Calculated properties

Formula; Space group; Functional; Remark; Mean electron effective mass [m_e]
ordered Rb1.5K0.5Po; P-4m2; HLE17; -; 0.34
Zn3HgS3Se; Pm; r²SCAN; -; 0.14
Zn2InPN4; Pmn21; WC; -; 0.26
MgZn3TeS2Se; Amm2; LDA; -; 0.12
Rb3Tl2InO6; C2/m; r2SCAN+D3(BJ)-ATM; -; 0.31
Rb2AsI5; I4mm; GGA-PBEsol; -; 0.51
CaMg5N2Bi2; I4/mmm; GGA-PBEsol; -; 0.04
ordered Sn0.25Ge0.125Si0.625; R3m; r²SCAN; doubtful: the gap is so narrow that the bands may be inverted; 0.29
RbNaCdS2; I-4m2; LDA; -; 0.21
CaAgRhH6; F-43m; optB88-vdW; -; 0.59
NaScCdH6; P-6; BLYP; -; 0.59
Zn4SSe2Te; I-42m; LDA; -; 0.10